Calculated properties

Sc3CoIn2 [No. 123], at 10 GPa
functional: MACE-MPA-0 (machine-learned potential)
volume: 18 Å³/atom

pre-perovskite PbTiO3 [I4/m], at 5 GPa
functional: DFT-r2SCAN
change in volume: -6.523 %